Compound, Space group, System, Theory, Remark, Result
KPrO₂, R3̄m, p-type carriers, DFT-HSE06, -, Seebeck coefficient at 600 K (doping 1e+18 per cm³) 908 μV/K; Seebeck coefficient at 600 K (doping 1e+19 per cm³) 710 μV/K; Seebeck coefficient at 600 K (doping 1e+20 per cm³) 512 μV/K; Seebeck coefficient at 600 K (doping 1e+21 per cm³) 315 μV/K
GaTe (gallium monotelluride), R3m, p-type carriers, r2SCAN with spin–orbit coupling, "The undoped crystal's own electrons and holes change the coefficient by 10 μV/K or more up to 10¹⁸ per cm³ at 600 K and up to 10¹⁹ at 900 K, and the second set's often at heavier doping and lower temperature too. Those values hang on the gap, and on giving electrons and holes the same relaxation time. r2SCAN usually makes a gap too narrow. HSE06 gives these bands a gap of 0.87 eV", Seebeck coefficient at 300 K (doping 1e+18 per cm³) 350 μV/K; Seebeck coefficient at 300 K (doping 1e+19 per cm³) 169 μV/K; Seebeck coefficient at 300 K (doping 1e+20 per cm³) 55 μV/K
Li₄As₂O₇ (lithium diarsenate), P1̄, 600 K, DFT-r2SCAN, -, lattice thermal conductivity within one 100 nm grain (a) 2.6 W/(m K); lattice thermal conductivity within one 100 nm grain (b) 2.6 W/(m K); lattice thermal conductivity within one 100 nm grain (c) 2.5 W/(m K)
Rb₃FeS₃, P2₁/c, -, r2SCAN+rVV10 and HSE06, -, static permittivity 9.2